Q: What does LAK on r²SCAN geometries give for germanium-doped AlAs (F-43m) with a dopant concentration of 6.8×10²⁰ atoms/cm³ (3.12% of the arsenic replaced) (periodic neutral impurities, r2SCAN lattice of the undoped host, spin-orbit coupling neglected) (remark: not checked against measurements)?
A: The mean energy of the minority-spin Ge p level in the valence band (above the valence band edge) is -0.350 eV, the bottom of the minority-spin Ge p level in the valence band (above the valence band edge) is -0.54 eV, the top of the minority-spin Ge p level in the valence band (above the valence band edge) is -0.15 eV, the filling of the minority-spin Ge p level in the valence band is 98 % and the share on Ge of the minority-spin Ge p level in the valence band is 28 %.

Task: estimate the r²SCAN ΔSCF on r²SCAN+rVV10 geometries result for an In atom (bonded to 3 Cl, and to 3 Cu of the surface) of intact adsorbed InCl3 on bare Cu(111) (coverage 1.14 per nm²) (remark: its lab check passed, but had no case like this; its calibration, in a metal, may not carry over; at best metastable, as a reacted form is lower).
Answer: core-level In 3d5/2 binding energy (from the Fermi level, calibrated to one measured line) 444.35 eV

Task: estimate the PBE0-D3(BJ)/SMD//B3LYP-D4 with 12 explicit outer waters result for the reaction [Ti(H2O)6]³⁺ + C2H3O2⁻ ⇌ [Ti(C2H3O2)(H2O)5]²⁺ + H2O in aqueous solution (ligand, in any protonation state: acetate) (remark: the same calculation in ωB97M-V/SMD missed its lab check; the method's mean absolute error on like measurements is 3.3 log units).
Answer: log10 of the binding constant at 25 °C 2.6

Task: estimate the BEEF-vdW on rev-vdW-DF2 geometries result for an ordered monolayer of the amine C12H27N (R-NH2 → RNH2*, R = dodecyl) on pristine ZrN(100) (remark: this kind of calculation missed its lab check).
Answer: packing density with the lowest energy per molecule (out of 3.18, 3.82 and 4.77) 4.77 molecules/nm²